Simulation summary

According to HSE06 + Boltzmann transport with a constant mean free path, HfRe2 in P63/mmc, No. 194 (geometry optimized at the r²SCAN level) (remark: the same calculation in r2SCAN missed its lab check) has an apparent Hall density at T = 295 K based on the magnitude of the average R_H of 13.1 ×10²² cm⁻³ and a Hall mobility per nanometre of carrier mean free path (T = 295 K) of 0.379 cm²/(V s).

According to HSE06 + Boltzmann transport with a constant mean free path, Hf2Cd in I4/mmm (r2SCAN structure) (remark: the same calculation in r2SCAN missed its lab check) has an apparent Hall density at T = 295 K based on the magnitude of the average R_H of 1.02 ×10²² cm⁻³ and a Hall mobility per nanometre of carrier mean free path (T = 295 K) of 2.97 cm²/(V s).

At the PBEsol + Boltzmann transport with a constant mean free path level, Li2AgAl in F-43m, No. 216 (geometry optimized at the r²SCAN level) (remark: the same calculation in r2SCAN missed its lab check) shows an apparent Hall density at T = 295 K based on the magnitude of the average R_H of 10.2 ×10²² cm⁻³ and a Hall mobility per nanometre of carrier mean free path (T = 295 K) of 0.688 cm²/(V s).

At the r²SCAN + Boltzmann transport with a constant mean free path level, LaAuAl in Pnma, No. 62 (structure optimized with r2SCAN, axes chosen so that a > c > b) (remark: this method missed its lab check; the bands' parts of the mean Hall coefficient nearly cancel, so unequal scattering could change even its sign) shows an apparent Hall density at T = 295 K based on the magnitude of the average R_H of 6.94 ×10²² cm⁻³ and a Hall mobility per nanometre of carrier mean free path (T = 295 K) of 0.495 cm²/(V s).

At the HSE06 + Boltzmann transport with a constant mean free path level, Li2MgIn in Fm-3m, No. 225 (geometry optimized at the r²SCAN level) (remark: the same calculation in r2SCAN missed its lab check) shows an apparent Hall density at T = 295 K based on the magnitude of the average R_H of 5.48 ×10²² cm⁻³ and a Hall mobility per nanometre of carrier mean free path (T = 295 K) of 0.983 cm²/(V s).

According to LAK + Boltzmann transport with a constant mean free path, BaCu8P4 in I4/m (r2SCAN structure) (remark: the same calculation in r2SCAN missed its lab check; so anisotropic that a polycrystal's value can lie far from the mean) has an apparent Hall density at T = 295 K based on the magnitude of the average R_H of 1.63 ×10²² cm⁻³ and a Hall mobility per nanometre of carrier mean free path (T = 295 K) of 1.81 cm²/(V s).

At the r²SCAN + SOC + Boltzmann transport with a constant mean free path level, CaSn3 in Pm-3m (r2SCAN structure) (remark: the same calculation in r2SCAN missed its lab check; the lattice has imaginary phonons at 295 K in one or more functionals) shows an apparent Hall density at T = 295 K based on the magnitude of the average R_H of 1.72 ×10²² cm⁻³ and a Hall mobility per nanometre of carrier mean free path (T = 295 K) of 1.72 cm²/(V s).

At the LAK + Boltzmann transport with a constant mean free path level, CsCl-type TiFe (geometry optimized at the r²SCAN level) (remark: the same calculation in r2SCAN missed its lab check) shows an apparent Hall density at T = 295 K based on the magnitude of the average R_H of 1.59 ×10²² cm⁻³ and a Hall mobility per nanometre of carrier mean free path (T = 295 K) of 1.57 cm²/(V s).

According to PBEsol + Boltzmann transport with a constant mean free path, La2Sn5 in Cmmm (r2SCAN structure, axes a < c < b) (remark: the same calculation in r2SCAN missed its lab check; so anisotropic that a polycrystal's value can lie far from the mean) has an apparent Hall density at T = 295 K based on the magnitude of the average R_H of 2.12 ×10²² cm⁻³ and a Hall mobility per nanometre of carrier mean free path (T = 295 K) of 1.14 cm²/(V s).

According to LAK + Boltzmann transport with a constant mean free path, LaCoSi3 in I4mm (r2SCAN structure) (remark: the same calculation in r2SCAN missed its lab check) has an apparent Hall density at T = 295 K based on the magnitude of the average R_H of 6.55 ×10²² cm⁻³ and a Hall mobility per nanometre of carrier mean free path (T = 295 K) of 0.529 cm²/(V s).

At the PBEsol + Boltzmann transport with a constant mean free path level, Zr2Si in I4/mcm (r2SCAN structure) (remark: the same calculation in r2SCAN missed its lab check; so anisotropic that a polycrystal's value can lie far from the mean) shows an apparent Hall density at T = 295 K based on the magnitude of the average R_H of 2.19 ×10²² cm⁻³ and a Hall mobility per nanometre of carrier mean free path (T = 295 K) of 1.54 cm²/(V s).

At the PBEsol + Boltzmann transport with a constant mean free path level, dihafnium sulfide (Hf2S) in P63/mmc, No. 194 (geometry optimized at the r²SCAN level) (remark: the same calculation in r2SCAN missed its lab check) shows an apparent Hall density at T = 295 K based on the magnitude of the average R_H of 0.658 ×10²² cm⁻³ and a Hall mobility per nanometre of carrier mean free path (T = 295 K) of 4.15 cm²/(V s).

At the LAK + Boltzmann transport with a constant mean free path level, CaAu2 in Imma, No. 74 (r2SCAN-optimized geometry with lattice parameters a < b < c) (remark: the same calculation in r2SCAN missed its lab check) shows an apparent Hall density at T = 295 K based on the magnitude of the average R_H of 1.79 ×10²² cm⁻³ and a Hall mobility per nanometre of carrier mean free path (T = 295 K) of 2.15 cm²/(V s).

According to HSE06 + Boltzmann transport with a constant mean free path, NbOsTe4 in Pmn21, No. 31 (r2SCAN-optimized geometry with lattice parameters a < b < c) (remark: the same calculation in r2SCAN missed its lab check; without dispersion, so weakly bound layers or chains may lie too far apart; so anisotropic that a polycrystal's value can lie far from the mean) has an apparent Hall density at T = 295 K based on the magnitude of the average R_H of 0.230 ×10²² cm⁻³ and a Hall mobility per nanometre of carrier mean free path (T = 295 K) of 4.69 cm²/(V s).

According to HSE06 + Boltzmann transport with a constant mean free path, titanium diphosphide (TiP2) in Pnma, No. 62 (DFT-r2SCAN optimised structure, b_0 < a_0 < c_0) (remark: the same calculation in r2SCAN missed its lab check; so anisotropic that a polycrystal's value can lie far from the mean) has an apparent Hall density at T = 295 K based on the magnitude of the average R_H of 0.465 ×10²² cm⁻³ and a Hall mobility per nanometre of carrier mean free path (T = 295 K) of 3.04 cm²/(V s).

At the r²SCAN + Boltzmann transport with a constant mean free path level, Y3Ag3Ga8 in Immm, No. 71 (r2SCAN-optimized geometry with lattice parameters a < b < c) (remark: this method missed its lab check) shows an apparent Hall density at T = 295 K based on the magnitude of the average R_H of 0.475 ×10²² cm⁻³ and a Hall mobility per nanometre of carrier mean free path (T = 295 K) of 3.96 cm²/(V s).